Computed values

optB88-vdW run on 4Hb-TaS2, Ge incorporated on the Ta sublattice (GeTa) (site 1 of 2), 1 in 12 finished: N(E) within ~0.4 eV of EF = 0.500 states/eV per atom
rVV10 run on vanadium manganese telluride (VMn3Te8) (#166) finished: total magnetic moment per atom = 0.87 μB/atom
WC run on barium copper chromium arsenide (BaCuCrAs2) (#119), (100) surface plane, 4.1 Å film finished: work function φ = 4.09 eV
GGA-PBEsol run on hafnium gallium nitride (Hf3GaN) (#63) (remark: without LO-TO splitting) finished: top zone-centre optical mode = 557 cm⁻¹
HSE06 run on intermetallic ZrAu3(100) (#59), 7.2 Å film finished: N(E) within ~0.2 eV of EF = 0.724 states/eV per atom
MACE-MPA-0 (machine-learned potential) run on lithium tin lead chloride (LiSnPbCl5) (#1) (remark: doubtful: the cell and its end members may not have kept one structure) finished: formation energy referenced to the P1 phases of LiSn2Cl5 and LiPb2Cl5 = -1.236 meV/atom
HSE06 run on lanthanum palladium silver germanide (La2PdAgGe2) (#187), (11-20) surface plane, 11.0 Å film (remark: doubtful: it includes the strain energy of another functional's geometry) finished: surface energy = 1.20 J/m^2
GGA-PBEsol run on Ta3NbMn2, (110) film, about 9 Å thick ({110} on the underlying cubic axes), with Ti for the outermost Mn finished: work function φ = 4.87 eV